Computed values

Task: estimate the rSCAN result for Sr4TeSe3 (space group Pm-3m) (remark: doubtful: it includes the strain energy of another functional's geometry).
Answer: E_mix (ref. SrTe and SrSe, both Fm-3m) 34.41 meV/atom